Simulation summary

rutile SnO2 (space group P42/mnm), Ca on Sn's site, net spin 1 μB at charge -1 and 0 μB at charge -2 by DD-r2SCAN (remark: such values missed their lab check) => photon energy of vertical emission on electron capture at charge -1, if radiative 0.81 eV, vertical excitation energy from the defect level to the CBM, initial charge state -2 3.30 eV, vertical optical emission energy, defect to valence band, charge -2 before capture 0.69 eV, E_abs for hole photoemission to the valence band from q = -1 (vertical) 3.18 eV